Calculated properties

Crystal	Case	Theory	Remark	Shift of the top interface's electron barrier from the stoichiometric interface's [eV]
short-circuited CoSi₂(001)/Hf₀.₅Zr₀.₅O₂(001)/CoSi₂(001) capacitor with a ferroelectric Pca2_1 film and Si-terminated electrodes	8 cation planes thick, ordered alloy, fluorite-type CoSi2 strained to fit the film, abrupt single-domain model, polarization counted from cubic fluorite, with 1/2 H added for each outermost cation at its top interface, polarized away from the top interface	r²SCAN+rVV10	not checked against measurements; the electrode is strained by up to 5.1%	-0.16
ferroelectric orthorhombic (Pca2_1) Hf₀.₅Zr₀.₅O₂(111) sandwiched between short-circuited Pt(111) electrodes	6 cation planes thick, ordered alloy, fcc Pt strained to fit the film, abrupt single-domain model, polarization counted from cubic fluorite, with 1/2 H added for each outermost cation at its top interface, polarized toward the top interface	PBEsol on r²SCAN+rVV10 geometries	not checked against measurements; an electrode reconstructed; an electrode reconstructed in the reference capacitor	-0.22
a shorted capacitor of wurtzite AlN (0001) between Pt(111) electrodes	8 cation planes thick, fcc Pt strained to fit the film, abrupt single-domain model, with 1/3 H added for each outermost cation at its top interface, polarized toward the top interface	RPBE on r²SCAN+rVV10 geometries	not checked against measurements; an electrode reconstructed; an electrode reconstructed in the reference capacitor	-0.08
a shorted capacitor of polar (Pca21) Hf0.5Zr0.5O2 (001) between W(110) electrodes	8 cation planes thick, ordered alloy, bcc W strained to fit the film, abrupt single-domain model, polarization counted from cubic fluorite, with Sc in place of all the outermost cations and 1/2 O removed for each outermost cation at its top interface, polarized away from the top interface	TASK on r²SCAN+rVV10 geometries	not checked against measurements	0.87
(001)-oriented polar orthorhombic HfO₂ (space group Pca2_1) between short-circuited titanium-terminated TiN(111) electrodes	8 cation planes thick, rock-salt TiN strained to fit the film, abrupt single-domain model, polarization counted from cubic fluorite, with 1 O added for each outermost cation at its top interface, polarized away from the top interface	PBEsol on r²SCAN+rVV10 geometries	not checked against measurements	0.38
(001)-oriented polar orthorhombic Hf₀.₅Zr₀.₅O₂ (space group Pca2_1) between short-circuited tantalum-terminated TaN(111) electrodes	8 cation planes thick, ordered alloy, rock-salt TaN strained to fit the film, abrupt single-domain model, polarization counted from cubic fluorite, with 1 O removed for each outermost cation at its top interface, polarized toward the top interface	LDA on r²SCAN+rVV10 geometries	not checked against measurements; an electrode reconstructed; an electrode reconstructed in the reference capacitor	-1.15